First-principles data

At the LDA level, PdCu2Sn4 [R-3m] shows a cell volume per atom of 20 Å^3/atom.
At the HSE level, GaAlB2As3P [Pm] shows a mass density of 4.424 g/cm3, a mean nearest-neighbour distance of 2.129 Å, a lattice constant a of 6.316 Å, a unit-cell parameter b of 3.650 Å, a cell parameter along the c axis of 6.445 Å and a conventional unit-cell parameter β of 109.1 degrees.
At the r²SCAN level, Ga3AlSeS5 [Cm] shows a m_h* (harmonic average over directions) of 0.901 m_0.
At the r²SCAN level, sodium diselenide (NaSe) [R3m] shows a cell volume per atom of 26 Å^3/atom.
According to r²SCAN+D3(BJ), YBO2S [Cmc21] has an ε_s of 9.
At the HSE level, Co2Al3 [P-3m1] shows a K_0 of 156 GPa.
At the GGA-PBEsol level, Zr2MnVPt4 [Cmmm] (remark: doubtful) shows a cell volume per atom of 16 Å^3/atom.
According to r²SCAN+D3(BJ), Hf2TaSe4Te2 [P3m1] (-0.5% strain applied along the [1-100] axis) (remark: without LO-TO splitting) has a highest optical phonon frequency at Γ of 234 1/cm.
At the HSE12s+SOC level, Ge3Si5 [R3m] shows a computed band gap E_g of 0.9 eV.
At the SG4 level, Cs2LiIrCl6 [Fm-3m] shows a m_e* of 0.77 m_0.
At the r²SCAN level, AuCuGa2Se4 [I-4] (on the lattice of AuCuIn2Se4) shows a computed band gap E_g of 0.0 eV.
At the optB88-vdW level, YAlCl6 [C2] shows a lowest zone-center optical phonon frequency (negative if imaginary) of 42.92 1/cm.
At the GGA-PBEsol level, AgGaSTe [Cc] shows a m_h* (harmonic average over directions) of 0.168 m_0, a Voigt–Reuss–Hill shear modulus of 19.59 GPa, a Hill Young's modulus E_H of 52.86 GPa, a max. Γ phonon freq. (computed cell) of 322.5 1/cm, a VRH Poisson's ratio of 0.349 and a polycrystalline longitudinal elastic wave velocity v_l of 3.887 km/s.
At the PET-MAD-S 1.6 (machine-learned potential) level, Sc4InAl [P-6m2] (+4.5% shear deformation between [0001] and [1-100]) shows a strain energy per atom of 5.654 meV atom⁻¹ and a shearing stress of 1.845 GPa.
According to r²SCAN, InGa3P3As [Amm2] has a cell volume per atom of 22 Å^3/atom.
At the LDA level, ScTiRh4Ge4 [Cmmm] (remark: doubtful: it includes the strain energy of another functional's geometry) shows a mixing energy relative to ScRh2Ge2 and TiRh2Ge2 in the I4/mmm structure of 0.949 meV atom⁻¹.
At the r²SCAN level, GeSiO4 [Cmmm] (at 16 GPa) (remark: without LO-TO splitting) shows a highest optical phonon frequency at Γ of 974 1/cm.
According to HSE, lanthanum indate (LaInO3) [P63/mmc] (ε_biax = +1.2% in the (0001) plane) has a computed band gap E_g of 3.6 eV.
According to MACE-MPA-0 (machine-learned potential), Mn2Co3Al [Cmmm] (+2.25% biaxial strain in (100), no Poisson relaxation) has a lowest zone-center optical phonon frequency (negative if imaginary) of 128.9 1/cm.
At the r²SCAN level, LiHg2TlSeS3 [Cm] shows a m_e* of 0.11 m_0.
At the GGA-PBEsol level, BeInAlTe2Se2 [C2] shows a K_0 of 40 GPa.
According to optB88-vdW, Zr4N4At3Br [Fmm2] has a m_e* of 0.42 m_0.
At the SG4 level, Sc2Cu3Zn [P-3m1] shows a cell volume per atom of 15 Å^3/atom.
According to r²SCAN, Zn2SnGe2O8 [C2/m] (remark: doubtful) has a m_h* (harmonic average over directions) of 1.498 m_0.
At the r²SCAN+SOC level, In2SeBr2Cl2 [Fmmm] shows a m_h* (harmonic average over directions) of 0.447 m_0 and a mixing energy relative to In2SeCl4 and In2SeBr4 in the I4/mmm structure of -0.847 meV atom⁻¹.
At the rMS-RPBEl level, InAlPAs [Pmm2] (ε = +1.5% along [001], all other strain components zero) shows a strain energy per atom of 1.661 meV atom⁻¹ and a longitudinal stress in uniaxial tension (+) or compression (−) of 1.455 GPa.
According to TASK, NiCr2SnO6 [R3] has a m_e* of 1.64 m_0.
At the GGA-PBEsol level, ScCu5 [F-43m] shows a lowest zone-center optical phonon frequency (negative if imaginary) of 92.20 1/cm.
At the rev-vdW-DF2 level, ZrNbN2 [P4/mmm] shows a cell volume per atom of 11 Å^3/atom.
According to WC, CuTaO3 [R-3] (remark: doubtful: it includes the strain energy of another functional's geometry) has a formation enthalpy of -2.0 eV per atom.
At the optB86b-vdW+SOC level, paramontroseite vanadium dioxide (+2.4% biaxial strain in (010), no Poisson relaxation) shows a net magnetic moment μ of 0.3 μB/atom.
According to SCAN0, sodium hydrosulfide (NaHS) [I4/m] has a computed lowest direct band-gap energy E_dir of 5.051 eV.